Compound, Symmetry, Case, Method, Remark, Initial-state ΔBE(N 1s) vs. defect-free crystal (single atom at r = 2.0 Å from defect center) [eV], Initial-state ΔBE(N 1s) vs. defect-free crystal (single atom at r = 2.1 Å from defect center) [eV], Initial-state ΔBE(O 1s) vs. defect-free crystal (single atom at r = 2.3 Å from defect center) [eV], Initial-state ΔBE(N 1s) vs. defect-free crystal (single atom at r = 3.2 Å from defect center) [eV], Initial-state ΔBE(N 1s) vs. defect-free crystal (single atom at r = 3.3 Å from defect center) [eV], Initial-state ΔBE(O 1s) vs. defect-free crystal (single atom at r = 3.4 Å from defect center) [eV]
orthorhombic disilicon dinitride oxide, Cmc2₁, "O_N-F_O, charge state 0", r2SCAN meta-GGA, such values missed their lab check, 0.04, 0.13, 0.61, 0.05, 0.12, 0.15